DFT results

The initial uptake of Si2Cl6 after the inhibitor aniline (100 Pa; a full layer wherever it stays) on bare W(110) against amorphous Si$_3$N$_4$ having 4.3 NH$_2$ and 4.3 NH sites per nm² (partial pressure of the precursor: 10 Pa) was studied in transition-state theory on optB88-vdW//r²SCAN+rVV10 (no better than guessing on published processes) (remark: r2SCAN+rVV10 missed its lab check on sticking probabilities; first steps on ideal surfaces, not a film's selectivity; one patch of a glass that a learned potential made; the limits are for a further step that takes 1 s or no time; the slab has a lower form; this approach missed its lab check on selectivity; uptake on W(110) is rough), where its minimum log10 ratio of the uptake rate on W(110) to that on Si$_3$N$_4$ at 400 °C equals -0.9, its minimum log10 ratio of the uptake rate on W(110) to that on Si$_3$N$_4$ at 550 °C equals -3.0, its upper limit of log10(R_W(110)/R_Si$_3$N$_4$) for uptake at 400 °C equals 2.1 and its upper limit of log10(R_W(110)/R_Si$_3$N$_4$) for uptake at 550 °C equals 2.7.